Simulation summary

ruthenium (101̄0) surface, bare before adsorption, with 8.7 × 10¹⁴ O atoms/cm² adsorbed (periodic surface cell, 0.92 nm² in area) was studied in r²SCAN+rVV10 (remark: from a provisional projection; r2SCAN+rVV10's magnetism here may be an artefact), where its mean O-Ru ICOHP for added O bonded to 3 Ru equals -3.32 eV and its mean O-Ru bond order (ICOBI) for added O bonded to 3 Ru equals 0.47.